Simulation summary

[OFR2] monoclinic PbZn2CdSe2Te2 (Cm) (remark: doubtful: the cell and its end members may not have kept one structure): alloy formation enthalpy from the Cm parent compounds PbCd3Se2Te2 and PbZn3Se2Te2 = -1.337 meV atom⁻¹